Formula  Symmetry  Method  Mean distance between the oxygen site and the 3 closest atoms [angstrom]
HgAlInO2Se2  #5  PBE  2.234